First-principles data

Crystal & System & Theory & Remark & log10 reaction rate (s⁻¹ per free site, from the gas, 1 Torr, 200 °C) & log10 reaction rate (s⁻¹ per free site, from the gas, 1 Torr, 300 °C) & log10 reaction rate (s⁻¹ per free site, from the gas, 1 Torr, 400 °C) & log10 of the rate constant (s⁻¹) for reaction from the adsorbed state at 100 °C & log10 of the rate constant (s⁻¹) for reaction from the adsorbed state at 200 °C & log10 of the rate constant (s⁻¹) for reaction from the adsorbed state at 300 °C \\
\hline
(101) surface of α-cristobalite SiO2 with 4.9 Q³ silanols per nm² & reaction O-AlCl(OH)* + H2O → O-Al(OH)2* + HCl (co-reactant's ligand exchange; following O-H* + AlCl3 → O-AlCl2* + HCl and then O-AlCl2* + H2O → O-AlCl(OH)* + HCl; the grafted Al is bonded to one O and one OH of the surface), 1.63 nm² supercell & transition-state theory on RPBE//r²SCAN+rVV10 & r2SCAN+rVV10 missed its lab check on barriers; a higher saddle may lie on the way & -3.3 & -2.5 & -1.9 & 0.3 & 2.9 & 4.6 \\